Computed values

With optB88-vdW//rev-vdW-DF2, we obtain for the reaction CHCHCHCHCC* + O* → CCHCHCHCC* + OH* on Mo(111) (remark: the same calculation in rev-vdW-DF2 missed its lab check) a ΔE‡ from the separately adsorbed reactants of 0.75 eV.
With RPBE//rev-vdW-DF2, we obtain for the reaction of adsorbed cyclo[CH(O)CHCHCHCH] with adsorbed O to adsorbed cyclo[CCHCH(O)CHCH] and OH on Ru(10-11) a ΔE‡ from the separately adsorbed reactants of 1.67 eV.